1. WAu6Sn (space group P4/mmm): DFT (PBEsol) calculated band-gap energy 0.00 eV
2. Zr4ZnGa (space group I422): DFT (PBEsol) atomic volume 19.5 Å^3/atom
3. CeAu2In (space group Fm-3m, No. 225): DFT-LDA calculated band-gap energy 0.00 eV
4. Cs$_{2}$Al$_{2}$P$_{2}$S (space group C2/m): r2SCAN meta-GGA (remark: without LO-TO splitting) highest phonon wavenumber at q = 0 (without LO–TO splitting) 436 cm-1